First-principles data

NaMoO3F (P21/m) by DFT-r2SCAN -> effective mass of electrons 3.30 mₑ
FeGe₃Mn₄ (P3̄1m) by DFT-r2SCAN (remark: metallic, and in good metals electrons carry most of the heat) -> B/G 1.81, P-wave velocity VP 5.05 km/s, transverse acoustic velocity 2.85 km/s, vm 3.17 km/s, Debye temperature 392 K, minimum lattice contribution to the thermal conductivity 1.0 W m⁻¹ K⁻¹
MgH₄C₄O₆ (C2/c) by DFT-r2SCAN -> B/G 2.07, P-wave velocity VP 6.01 km/s, transverse acoustic velocity 3.26 km/s, vm 3.63 km/s, Debye temperature 511 K, minimum lattice contribution to the thermal conductivity 1.6 W m⁻¹ K⁻¹
Ca2Ir3PtGe4 (P-4m2) by DFT-r2SCAN -> C11 167 GPa, C12 129 GPa, C13 125 GPa, C33 209 GPa, C44 48.2 GPa, C66 51.2 GPa
KGeICl2 (P21/m) by r²SCAN+rVV10 -> Ge quadrupolar coupling constant CQ (absolute value) 44.6 MHz, highest-frequency Ge NQR line 7.43 MHz, EFG Vzz (I) 45.1 ×10²¹ V/m², quadrupole asymmetry parameter for iodine 0.16, I quadrupolar coupling constant CQ (absolute value) 750 MHz, highest-frequency I NQR line 224 MHz
Ba3O2(PO4) (Cm) by DFT-r2SCAN -> bulk elastic modulus 49 GPa
Ca6AsP2Br3 (C2/m) by r²SCAN+rVV10 -> b-axis hole effective mass 1.7 mₑ, effective hole mass parallel to a 1.7 mₑ, effective mass of holes along c* 3.2 mₑ
La5SiBi2 (Pnma) by r²SCAN+rVV10 -> magnetization M 0.00 Bohr magnetons per atom
Al₇AuLa₂ (P4mm) by DFT-r2SCAN -> aluminum 3p occupation number per atom 2.2, barycentre of the filled part of the Al 3p band referenced to the Fermi energy -3.41 eV
F₅Hg₂Si (Cm) by r²SCAN+rVV10 -> avg. Bader vol. (Hg) 27.5 Å³, avg. Bader vol. (Si) 2.5 Å³, avg. Bader vol. (F) 15.7 Å³
Sc4As3Te (Cmmm) by DFT-r2SCAN -> unscreened Drude plasma energy 3.59 eV, lowest of the three principal unscreened plasma energies 3.43 eV, ħω of the lowest plasmon 17.22 eV, solar absorptivity of the opaque material 61 %, VLT (10 nm film) 38 %, width of the hyperbolic frequency range 0.00 eV
Cu12Ga3Al (P4/mmm) by DFT-r2SCAN -> unscreened Drude plasma energy 8.51 eV, ħω of the lowest plasmon 16.50 eV, localized surface plasmon resonance quality factor −ε1/ε2 at 633 nm 1.1, solar absorptivity of the opaque material 21 %, VLT (10 nm film) 34 %, width of the hyperbolic frequency range 0.00 eV